Simulation summary

Ge [Fd-3m, #227], Ge PKA, [-1 -0.48 0.9] recoil in a 144-atom cell at 0 K, 4-fold Ge coordination, launched 16° from the vector to a bonded neighbour, initial line of flight passing 0.7 Å from the Ge atom 2.4 Å ahead
functional: r²SCAN molecular dynamics
remark: not checked against measurements; from the kinematics of one head-on collision with a free atom
lowest Xe ion impact energy that can deliver the threshold recoil for any residual damage: 13.6 eV
minimum incident electron energy to transfer the threshold displacement energy (any surviving defect): 316 keV